Calculated properties

Compound & Symmetry & System & Method & Remark & Energy of substitution [eV] \\
\hline
In$_{2}$AlSb$_{3}$ & P3m1 & point defect Ga$_{Al}$, 1 in 4 & DFT (PBE) & - & 0.0 \\
AuGaAl & R-3m & point defect Ag$_{Au}$, 1 in 8 & PET-MAD-S 1.6 (machine-learned potential) & - & 1.2 \\
TaPtSe$_{4}$ & P-3m1 & point defect I$_{Se}$ (next to 3 Pt), 1 in 16 & DFT (r2SCAN) & doubtful: it includes the strain energy of another functional's geometry & 1.0 \\
chromium trichloride (CrCl$_{3}$) & - & point defect Ti$_{Cr}$ in a sheet, 1 in 8 & MACE-MPA-0 (machine-learned potential) & - & -1.8 \\
Sb$_{4}$Se$_{3}$Te$_{3}$ & P-1 & point defect Pb$_{Sb}$ (site 2 of 2), 1 in 12 & PET-OMAD-S (machine-learned potential) & doubtful: it includes the strain energy of another functional's geometry & -0.5 \\
Ge$_{3}$Si & P3m1 & point defect Al$_{Si}$ (site 2 of 2), 1 in 8 & PET-OMat-S (machine-learned potential) & - & 0.2 \\
wurtzite gallium(III) phosphide & P6$_{3}$mc & point defect Cd$_{Ga}$, under -0.75% of biaxial strain in the (0001) plane, 1 in 18 & r2SCAN+D4 & doubtful: it includes the strain energy of another functional's geometry & 1.7 \\
calcium chloride (CaCl$_{2}$) & R-3m & point defect Se$_{Cl}$, 1 in 32 & r2SCAN+D3(BJ) & - & 3.7 \\
Cu$_{2}$HgBr$_{4}$ & I-42m & point defect Ag$_{Hg}$, 1 in 5 & DFT (r2SCAN) & - & -0.1 \\
ZrCu$_{2}$Cd & Fm-3m & point defect Zn$_{Cu}$, 1 in 16 & PET-MAD-S 1.6 (machine-learned potential) & - & -0.2 \\
TiAu$_{4}$ & C2/m & point defect Mn$_{Ti}$, 1 in 6 & PET-OMat-S (machine-learned potential) & - & 1.0 \\
Hf3Ge3N8 & R3 & S substituting for N (next to 3 Ge), 1 in 16 & DFT (PBE) & doubtful & 0.0 \\
Sc$_{2}$Se$_{2}$Te & - & point defect Bi$_{Te}$ in a sheet, 1 in 7 & vdW-DF-cx & doubtful: it includes the strain energy of another functional's geometry & 1.9 \\
cadmium indate (CdIn$_{2}$O$_{4}$) & I4$_{1}$/amd & point defect Sb$_{Cd}$, 1 in 4 & DFT (PBEsol) & doubtful & 1.1 \\
Al2SiO5 & Pnnm & Sn substituting for Al (6-fold site), 1 in 8 & DFT (r2SCAN) & doubtful & 7.1 \\
MgZn2S3 & P3m1 & Te substituting for S (site 5 of 6), 1 in 24 & DFT (PBEsol) & - & 1.9 \\
Zr$_{3}$SiO$_{8}$ & Cmmm & point defect Sb$_{Zr}$ (site 2 of 2), 1 in 6 & AM05 & doubtful: it includes the strain energy of another functional's geometry & 6.7 \\
Ti$_{3}$CN$_{2}$ & P-1 & point defect As$_{N}$ (site 3 of 3), 1 in 12 & DFT (PBEsol) & doubtful: two programs disagree under PBEsol & 5.2 \\
1T-nickel ditelluride & P-3m1 & point defect Mn$_{Ni}$, 1 in 9 & MACE-MPA-0 (machine-learned potential) & - & 0.2 \\
MgCdS2 & P4/mmm & I substituting for S (next to 2 Cd and 4 Mg), 1 in 16 & PET-OMat-S (machine-learned potential) & - & 1.4 \\
SnGeO$_{4}$ & Cmmm & vanadium dopant on a germanium site, 1 in 4 & DFT (PBEsol) & doubtful & -1.8 \\
CdHgSeTe & R3m & point defect As$_{Se}$, 1 in 7 & DFT (PBEsol) & doubtful: it includes the strain energy of another functional's geometry & 1.4 \\
BiRuO$_{3}$ & R3c & point defect Sn$_{Bi}$, 1 in 6 & DFT (PBEsol) & - & -0.4 \\
Al$_{2}$TaNbO$_{8}$ & Cm & point defect Ge$_{Al}$ (site 1 of 2), 1 in 6 & DFT (PBEsol) & - & 5.4 \\
Ba$_{2}$LaSbO$_{6}$ & R-3 & point defect Zn$_{La}$, 1 in 4 & SevenNet-l3i5 (machine-learned potential) & - & 6.8 \\
wurtzite BP & P63mc & Ge substituting for P, 1 in 18 & DFT (PBEsol) & - & 2.0 \\
rock-salt magnesia & - & point defect As$_{O}$, 1 in 27 & SevenNet-l3i5 (machine-learned potential) & - & 9.2 \\
α-quartz SiO2 & P3121 & N substituting for O, 1 in 18 & DFT (PBEsol) & - & 5.3 \\
half-Heusler ZrCoSb & - & point defect Sn$_{Sb}$, 1 in 8 & MACE-MPA-0 (machine-learned potential) & - & 0.7 \\
Cd$_{4}$Se$_{3}$Te & P3m1 & point defect I$_{Se}$ (site 1 of 3), under +2.4% of biaxial strain in the (0001) plane, 1 in 12 & RPBE & doubtful: it includes the strain energy of another functional's geometry & 0.7 \\
SnGeBr$_{2}$I$_{2}$ & P2/m & point defect Ga$_{Sn}$, 1 in 4 & DFT (LDA) & doubtful: it includes the strain energy of another functional's geometry & 0.7 \\
L12 Cu$_{3}$Pt & - & point defect Rh$_{Cu}$, 1 in 24 & DFT (r2SCAN) & doubtful: it includes the strain energy of another functional's geometry & 0.7 \\